First-principles data

trigonal Al2 Fe3 Pb1 (space group P3̄m1)
functional: PET-OMat-S (machine-learned potential)
G_H: 60.87 GPa
E_VRH: 159.0 GPa
C11: 245.8 GPa
C12: 102.9 GPa
C13: 101.9 GPa
C33: 157.4 GPa

rhombohedral Al1 B1 P1 Sb1 (space group R3m)
functional: PET-MAD-S 1.6 (machine-learned potential)
C44: 45.34 GPa
isotropic Poisson ratio (VRH): 0.229
empirically estimated Vickers hardness: 8.483 GPa
longitudinal sound velocity v_l (polycrystalline): 6.273 km s⁻¹
transverse sound velocity v_t of the polycrystalline aggregate: 3.719 km s⁻¹
Debye characteristic temperature from elastic data: 455.8 K

hexagonal Bi1 S2 Ti1 (space group P6̄m2), +1.8% shear strain between [11-20] and [0001]
functional: PBEsol
remark: doubtful
⟨v_F⟩: 4.355 10⁵ m/s

cubic Ir1 Sb1 Zr1 (space group F4̄3m)
functional: PBEsol
cell volume per atom: 21 Å3/atom

tetragonal Cd4 S1 Se1 Te2 (space group I4̄2m)
functional: revPBE0
incompressibility: 44 GPa

Y2Si3Al3 (space group Pmmm)
functional: MACE-MPA-0 (machine-learned potential)
remark: without LO-TO splitting
highest Γ-point phonon frequency: 272 cm^-1

cubic Cd1 Zn2 Zr1 (space group F4̄3m)
functional: PBEsol
DOS near E_F (about ±0.2 eV): 0.375 states/eV per atom
⟨v_F⟩: 4.805 10⁵ m/s
G_H: 19.53 GPa
E_VRH: 55.04 GPa
C11: 117.0 GPa
C12: 92.64 GPa

tetragonal N2 Ti2 V1 W1 (space group P4mm)
functional: PBEsol
softest optical mode frequency at q = 0 (negative if unstable): 54.13 cm^-1

TiFe3Al2 (space group P4/mmm)
functional: EAM (force field)
G_H: 35.38 GPa
E_VRH: 93.41 GPa
C11: 121.8 GPa
C12: 78.00 GPa
C13: 78.56 GPa
C33: 86.12 GPa

tetragonal Ag1 Ga2 Na1 S4 (space group I4̄2m)
functional: r2SCAN
electron effective mass: 0.23 m_0

SnCSi (space group Imm2)
functional: r2SCAN
E_f: 0.6 eV/atom

cubic Ca1 La1 Mg2 (space group Fm3̄m)
functional: PET-OMAD-S (machine-learned potential)
remark: without LO-TO splitting
highest Γ-point phonon frequency: 201 cm^-1